First-principles data

DFT (LDA) gives orthorhombic KRbFBr (Pmmm) (under 1 GPa) a theoretical direct band gap of 4.593 eV.

AM05 predicts that CoVSe4 (Cmmm) (at 10 GPa) has a DOS within ~0.2 eV of EF of 0.710 states/eV per atom.

PBE+U predicts that monoclinic NaCoAs₃O₉ (Cc) has a net magnetic moment μ of 0.2 Bohr magnetons per atom.

DFT-PBEsol predicts that monoclinic Al₂TaSbO₈ (Cm) has an average electron effective mass of 0.56 m_e.

PET-OMat-S (machine-learned potential) gives hexagonal titanium molybdenum nitride TiMoN₂ (P6̄) an isotropic shear modulus μ (Hill approximation) of 138.8 GPa, a Young's modulus (Voigt–Reuss–Hill average) of 356.6 GPa, a c11 of 441.1 GPa, a c12 of 213.4 GPa, a c13 of 148.2 GPa and a c33 of 589.1 GPa.

DFT-PBE gives B2 PtAl (Pm-3m) a DOS within ~0.2 eV of EF of 0.337 states/eV per atom and a ⟨vF⟩ of 10.03 10⁵ m/s.

PET-OMat-S (machine-learned potential) gives GaAlNP (P3m1) a lowest zone-center optical phonon frequency (negative if imaginary) of 108.2 cm-1.

vdW-DF2 gives NaLiNb2O6 (R3) a harmonic mean of the directional hole effective masses of 2.646 m_e.

DFT-PBEsol predicts that tetragonal zirconium niobium nitride Zr₂NbN₃ (I4/mmm) (uniaxial strain ∥ [001]: +0.5%) has a DOS within ~0.2 eV of EF of 0.403 states/eV per atom.

DFT-PBEsol gives trigonal ordered In₀.₅Ga₀.₅N (P3m1) (uniaxial strain ∥ [11̄00]: -1.5%) an average volume per atom of 13 A^3/atom.

PET-OMat-S+D3(BJ) (machine-learned potential) predicts that rhombohedral ordered Ga₀.₈₇₅Al₀.₁₂₅P₀.₂₅As₀.₇₅ (R3) has an average volume per atom of 20 A^3/atom.

optB88-vdW gives BiSb3Se3Te3 (Cm) an average volume per atom of 32 A^3/atom.

DFT-PBE gives ScYN2 (P4/mmm) a density of 5.075 g cm⁻³, an average nearest-neighbor distance ⟨dNN⟩ of 2.361 Å, a unit-cell edge length a of 3.349 Å, a lattice parameter c of 4.722 Å and an average of the 6 shortest interatomic distances from the Y site of 2.366 Å.

DFT-PBEsol predicts that W (ε_biax = +2% in the (001) plane) has a DOS within ~0.2 eV of EF of 0.465 states/eV per atom, a ⟨vF⟩ of 7.958 10⁵ m/s and a mean biaxial stress (tension positive) of 10.72 GPa.

DFT-r2SCAN gives HfTi3O8 (Pmmm) (+0.8% uniaxial strain along [010]) a theoretical direct band gap of 2.218 eV.

DFT-PBE gives hexagonal iron germanide Fe₇Ge₄ (P6̄m2) (ε_biax = +1% in the (112̄0) plane) a net magnetic moment μ of 1.2 Bohr magnetons per atom.